DFT results

rev-vdW-DF2 run on W((CH3)3CN)(N(CH3)2)2 adsorbed on Si-terminated tetragonal WSi2(112) finished: minimum bond length from adsorbed-species tungsten to surface silicon = 2.50 Å, minimum W(ads)-W(surf) bond distance = 3.29 Å, minimum bond length from adsorbed-species nitrogen to surface silicon = 1.83 Å, r(C–C) within the adsorbate = 1.54 Å, d_max(W-N) within the adsorbate = 2.36 Å, d_max(C-N) within the adsorbate = 1.48 Å